Task: estimate the ωB97M-V/SMD//B3LYP-D4 result for aqueous Si–N bond cleavage in Si(NH2)2F-NH2 (Si3N4 cluster model) by H2O with the assistance of H3PO4 (3 additional explicit waters, etchant concentration 1 mol/L, associative mechanism, alternative to the lowest-energy path located) (remark: this method missed its lab check; ωB97M-V's Si-N barriers are far below those from measured etch rates).
Answer: maximum Gibbs energy rise from the reactants or any minimum to a later transition state at 25 °C 53.2 kJ mol⁻¹

Task: estimate the PBEsol result for AlP in #216 ([100] tensile deformation with full transverse and shear relaxation).
Answer: σ_true at 1% tensile strain 0.85 GPa, σ_true at 2.5% tensile strain 2.20 GPa, σ_true at 5% tensile strain 4.64 GPa, σ_true at 7.5% tensile strain 7.27 GPa, σ_true at 10% tensile strain 10.0 GPa and σ_true at 12.5% tensile strain 12.9 GPa

Q: What does optB88-vdW//rev-vdW-DF2 give for the elementary step SiH2Cl2* → SiHCl2* + H* on CoSi(100) (Co/Si termination, CO precoverage 3.4 nm⁻²) (1.17 nm² surface supercell) (remark: the same calculation in rev-vdW-DF2 missed its lab check on clean surfaces' barriers)?
A: The ETS − EIS, with the adsorbed reactant as initial state is 0.34 eV, the reverse reaction barrier with respect to separately adsorbed products is 0.12 eV and the transition-state energy referenced to the vapor-phase reactant is -1.39 eV.

Q: What does r²SCAN+rVV10 give for H-terminated 4H-SiC(000-1) (one H per top C) with 9.2 H per nm² replaced by Br (surface unit cell of 0.98 nm²) (remark: a rebuilt layer, which a real surface needn't reach; from a provisional projection; on the hexagonally stacked one of this polytype's two terraces)?
A: The average ICOHP of the Br-Si bonds for added Br coordinated to 1 Si is -6.97 eV and the mean BO(Br–Si) by ICOBI, added Br bonded to 1 Si is 0.93.

Task: estimate the r²SCAN result for an Al monovacancy neighboring the C interstitial in VAl3 in #139 (Al vacancy at Wyckoff 2b, D0_22 structure).
Answer: defect relaxation volume (256-site supercell) 1.3 Å^3, d_min(defect–V) 1.93 Å and separation between the C defect and the vacancy center 1.78 Å

Q: What does r²SCAN+rVV10 give for the band of the symmetric Si-C stretch of CH3 bonded to Si (one mode per cell) at the reacting site after the step S-H* + SiMe3(NMe2) → S-SiMe3* + HNMe2 on Ge(100)-(2×1) with coadsorbed SH and H (one pair per dimer, all SH along one edge of the dimer row) (1.3 nm² supercell) (remark: not checked against measurements; the product may have lower forms)?
A: The IR intensity per cell from the dynamic dipole normal to the surface is 8.9 km/mol.

Q: What does RPBE//r²SCAN+rVV10 give for the reaction Zr* + 4 iPrOH(g) → Zr vacancy holding 4 H + Zr(OiPr)4(g) at a top Zr atom (originally bonded to 6 O) on adsorbate-free m-ZrO2(-111) (surface unit cell of 1.33 nm²) (remark: r2SCAN+rVV10 missed its lab check on which materials etch; the last uptake includes an O atom's return to its site)?
A: The overall reaction energy per atom removed is -0.56 eV.

Q: What does PBEsol on r²SCAN geometries give for an excess Li atom in non-crystalline Ti47N33O20 (inserted into the largest voids, then relaxed, average over sites) (remark: the same calculation in r2SCAN missed its lab check; a learned potential made the glass; single hops understate the barrier to diffusion)?
A: The Em of the easiest single hop is 0.68 eV and the saddle-point energy of the lowest-barrier hop relative to bulk Li is -0.14 eV.